At the PBEsol with a finer k-mesh on r²SCAN+rVV10 geometries level, a zero-bias junction of FE Hf₀.₅Zr₀.₅O₂(001) (Pca2_1) with Ti-terminated TiN(111) on both sides (8 cation planes thick, ordered alloy, rock-salt TiN strained to fit the film, abrupt single-domain model, polarization counted from cubic fluorite, polarized from bottom to top, with one added O atom in the top electrode, one per 79 Å², neutral cell) (remark: not checked against measurements; an electrode reconstructed; the defect may be spread over several sites; the film became distorted at an interface) shows an uncorrected formation energy of the extra O referenced to O₂ at 0 K of -4.64 eV. At the LDA on r²SCAN+rVV10 geometries level, a ferroelectric o-phase (Pca21) Hf₀.₅Zr₀.₅O₂ (001) layer between two grounded Mo (110) contacts (t = 8 cation planes, ordered alloy, bcc Mo lattice-matched to the film by strain, abrupt single-domain model, P counted from cubic fluorite and pointing bottom to top, interstitial O between planes 2 and 3 (cation planes, from the bottom), one per 79 Å² of interface, uncharged cell) (remark: not checked against measurements) shows an uncorrected formation energy of the extra O referenced to O₂ at 0 K of 0.85 eV.